Calculated properties

compound, symmetry, system, theory, remark, result
IGZO (InGaZnO4), P2/m, "nearest-neighbor Va_Ga–Sn_Ga pair, Ga and Zn ordered in rows, charge -1, spin 1/2, about C1 symmetry, nucleus: Ga with 5 O at 1.85 to 2.21 Å, 1.88 Å from the atom with the most spin", DD-PBE0 on HSE06 geometries, this charge is never the stable one; the isotropic part lacks core polarization, isotropic ⁶⁹Ga hyperfine coupling a -90.8 MHz; axial ⁶⁹Ga hyperfine coupling b (A∥ = a + 2b) -0.79 MHz
bare monoclinic-phase WO3 (001) substrate, -, surface O atom (bonded to 2 W; 2.2 Å below the surface's top heavy atom; one of 8 alike), PBEsol ΔSCF on r²SCAN+rVV10 geometries, "its lab check passed, but had no case like this", "core-level O 1s binding energy (from the vacuum level, calibrated to one measured line) 537.09 eV; core-level O 1s binding-energy shift (relative to the substrate's own line) 0.11 eV"